First-principles data

Formula & System & Method & Principal ¹³C hyperfine coupling constant of smallest magnitude [MHz] & A(¹³C) principal value (second largest in magnitude) [MHz] & Largest-magnitude principal value of the ¹³C hyperfine tensor [MHz] & Core-polarization correction to the ¹³C Fermi-contact hyperfine coupling [MHz] \\
\hline
cubic diamond (carbon) & substitutional aluminum atom paired with a substitutional magnesium atom (AlC–MgC), charge +1, spin 1, about C3v symmetry, nucleus: C with 4 C at 1.54 to 1.55 Å, 2.52 Å from the atom with the most spin, mean of 3 alike & HSE06 hybrid DFT & 1.63 & 3.28 & 3.64 & -0.83 \\
3C-silicon carbide & ruthenium on the silicon site (RuSi), 3C polytype, charge +1, spin 1/2, about D2d symmetry, nucleus: C with 3 Si at 1.90 to 1.92 Å and 1 Ru at 1.96 Å, 1.96 Å from the atom with the most spin, mean of 4 alike & HSE06 hybrid DFT & -3.00 & -14.2 & -15.2 & -1.37 \\